formula  space group  system  method  remark  E_form [eV]
FeAlO4  I41md  neutral Al vacancy, 36-atom cell, from the pure elements  GGA-PBEsol  not the ground state  11.3